Computed values

formula, system, method, remark, result
clean β-Ga2O3(010) surface, "surface Ga atom (bonded to 3 O, and to C of the adsorbate; 0.1 Å above the adsorbate-free surface's top heavy atom) beside reacted ZnEt2 (split into C2H5Zn (on Ga and O) and C2H5 (on Ga)), adsorbed at an areal density of 0.73/nm²", r²SCAN ΔSCF on r²SCAN+rVV10 geometries, "its lab check passed, but had no case like this; the surface is metastable, as it has a lower form; other products may be lower", Ga 2p3/2 CLS relative to the substrate component -0.45 eV; Ga 2p3/2 initial-state shift vs. the substrate line -0.25 eV; Ga 2p3/2 core-level shift from the substrate line (final-state part only) -0.20 eV
GaAs(110) (clean surface), "surface Ga atom (bonded to 3 As, and to N of the adsorbate; 0.2 Å below the adsorbate-free surface's top heavy atom; one of 2 alike) beside intact adsorbed Zr(NMe2)4, adsorbed at an areal density of 0.74/nm²", HSE06 ΔSCF on r²SCAN+rVV10 geometries, "its lab check passed, but had no case like this", Ga 2p3/2 CLS relative to the substrate component 0.00 eV
GaN(10-10) (clean surface), "surface Ga atom (bonded to 3 N, and to W of the adsorbate; level with the adsorbate-free surface's top heavy atom) beside intact adsorbed W(CO)6, adsorbed at an areal density of 1.01/nm²", PBEsol ΔSCF on r²SCAN+rVV10 geometries, "its lab check passed, but had no case like this; at best metastable, as a reacted form is lower", Ga 2p3/2 CLS relative to the substrate component 0.91 eV